DFT results

Within optB88-vdW//rev-vdW-DF2, *Ti(NH$_{2}$)F$_{3}$ → *Ti(NH)F$_{3}$ + *H on the N/Ti-terminated TiN(100) facet (remark: this method puts whole depositions too far uphill) is found to have a ΔE$_{rxn}$ (species adsorbed separately) of 0.82 eV.